[r2SCAN] tetradymite-type Sb2Te2S [R-3m, #166]: electronic dielectric constant = 21.18, min. optical phonon freq. (Γ point) = 39 cm⁻¹, highest Γ-point phonon frequency including LO–TO splitting = 226 cm⁻¹, mean polar phonon frequency = 73 cm⁻¹